Calculated properties

HSE06 hybrid DFT predicts that monoclinic Ag3SnF7 (#8) (pressurized to 4 GPa) has a calculated minimum direct band gap of 2.529 eV. GGA-PBEsol predicts that Rb2SnH6 (P-3m1) has a m_e* of 0.37 m_0. N12-SX gives tetragonal LaCuAl5 (#123) a DOS within ~0.2 eV of E_F of 0.287 states/eV per atom. GW (G0W0 from r2SCAN) gives MgBe2P2 (P-3m1) a calculated minimum direct band gap of 3.753 eV. r2SCAN+rVV10 gives rhombohedral CaMnSi2O6 (#148) a maximum local spin moment of 4.432 Bohr magnetons. HSE06 hybrid DFT gives monoclinic Li2Al2SSe3 (#5) a calculated electronic band gap of 4.06 eV. GGA-PBEsol gives tetragonal Mg3Zn2Se5 (#119) a formation energy per atom of -0.99 eV/atom. r2SCAN+rVV10+SOC predicts that BaRhIrSn2 (I-4m2) has a formation energy per atom of -0.57 eV/atom. MACE-MPA-0 (machine-learned potential) predicts that tetragonal ScZrTi2P2 (#107) has a lowest q = 0 optical phonon frequency ν_opt (minus sign if imaginary) of 143.8 cm⁻¹. WC gives C49 TiSi2 (Cmcm) (-1% biaxial strain in the (100) plane) a calculated electronic band gap of 0.00 eV. As measured, unstrained TiSi2 (C49, Cmcm) has a band gap of 0 eV (metallic, no gap). HSE06 hybrid DFT gives CsNa2InCl6 (R3) (remark: without LO-TO splitting) a highest optical phonon frequency at Γ of 268 cm⁻¹. LAK gives tetragonal Li2TlPO4 (#121) (uniaxial [100] strain of -1.5%, laterally clamped) a strain energy per atom of 1.169 meV per atom and a longitudinal stress in uniaxial tension (+) or compression (−) of -1.579 GPa.